crystal	symmetry	case	method	remark	result
Ca4N2ClI(11-20) slab	R-3m	thickness t = 9.2 Å	HSE06	-	electron affinity 1.88 eV
Pt3Al	P4/mbm	Hf substituting for Al, 1 in 8	rev-vdW-DF2	doubtful: it includes the strain energy of another functional's geometry	substitution energy -1.52 eV
Hg3CdMgTe5(010) slab	Imm2	thickness t = 4.6 Å	PET-OMAD-S (machine-learned potential)	-	surface energy 0.19 J/m²
Sc4Co2Cu	R-3m	-	optB86b-vdW	doubtful: it includes the strain energy of another functional's geometry	energy of formation -0.27 eV per atom
AlIn2F6(010) slab	C2/m	thickness t = 10.8 Å	r2SCAN+D4	-	surface energy 0.35 J/m²
BiSr4Br5	C2/m	-	r2SCAN	-	mean electron mass 0.37 electron masses
ReMoS4	Pm	-	HSE06+D3(BJ)	doubtful	calculated widest gap near the Fermi level 0.699 eV
MoCs2OCl5(100) slab	I4mm	thickness t = 10.7 Å	HSE06	-	largest spin moment on one atom 0.485 μB
CoCu2Al2	I4mm	(110) surface, 4.2 Å film	r2SCAN+rVV10	doubtful: it includes the strain energy of another functional's geometry	surface energy 1.58 J/m²
GaIn6PAs6	P1	neutral indium vacancy (site 4 of 6), 42-atom supercell	HSE06	doubtful: a hybrid seldom loses a moment, so this one has probably kept a false state from its start	calculated gap between filled and empty levels 0.000 eV; net spin moment of the cell 0.000 μB; largest spin moment on one atom 0.507 μB
Cd3Cs3SCl5Br3	Cm	two solute atoms far from each other	M05-2X	-	calculated widest gap near the Fermi level 4.848 eV; calculated gap between filled and empty levels 4.848 eV
Ti4Cu2O	Fd-3m	Co substituting for Cu, 1 in 8	HSE06	-	density of states within about 0.4 eV of the Fermi level 0.326 states/eV per atom; spin polarisation near the Fermi level -11.05 %; net spin moment of the cell 10.59 μB; largest spin moment on one atom 1.735 μB
AuCs5As2(11-20) slab	R-3m	thickness t = 9.2 Å	PBEsol	-	electron affinity 2.00 eV
Pb6ZnMgS8	P-1	-	PET-OMAD-S (machine-learned potential)	doubtful: the cell and its end members may not have kept one structure	energy of mixing from MgPb3S4 and ZnPb3S4 in the C2/m structure 1.104 meV/atom
HfGeO4(100) slab	P-42_1m	thickness t = 9.2 Å	LDA	-	electron affinity 4.58 eV
CdHgSeTe	P-4m2	Zn substituting for Cd, 1 in 8	r2SCAN	-	calculated gap between filled and empty levels 0.106 eV
β-MoGe2	I4/mmm	Mn substituting for Ge, 1 in 18	PBEsol	-	density of states within about 0.4 eV of the Fermi level 0.324 states/eV per atom; spin polarisation near the Fermi level 20.42 %; net spin moment of the cell 3.615 μB; largest spin moment on one atom 3.386 μB
Mn4NbP2(100) slab	P4_2/mnm	thickness t = 10.0 Å	PBEsol	doubtful	work function 4.19 eV
GaNi2AgF8(100) slab	Cmmm	thickness t = 10.0 Å	r2SCAN+rVV10	-	ionization potential 6.07 eV
Rb2MgCl2Br2	I4/mmm	-	PBEsol	-	calculated widest gap near the Fermi level 4.296 eV; calculated gap between filled and empty levels 4.296 eV
AlCr3Mn2S8	R-3m	neutral antisite aluminum on the manganese sublattice, 28-atom supercell	r2SCAN+rVV10	-	net spin moment of the cell 3.995 μB; largest spin moment on one atom 4.270 μB
WC-type NbN	-	molybdenum replacing niobium, 5.56% Mo doping	r2SCAN	-	lattice constant a 2.948 Å; lattice constant c 2.872 Å; mean distance from the doped site to its 6 nearest neighbours 2.209 Å; change in volume per atom -0.466 %
V2HfB6(10-10) slab	P6/mmm	thickness t = 18.2 Å	r2SCAN	-	work function 5.36 eV
Rh2O3(II)-type Ga2O3(100) slab	-	thickness t = 11.0 Å	HSE06	-	mean distance to the nearest neighbour 1.903 Å; distance between the film's outermost nuclei 9.513 Å; shortest distance between two atoms 1.845 Å